Task: estimate the optB88-vdW result for NbVMoSi (No. 40) (remark: doubtful: it includes the strain energy of another functional's geometry).
Answer: energy of mixing from V2MoSi and Nb2MoSi in the P42/mmc structure 9.434 meV/atom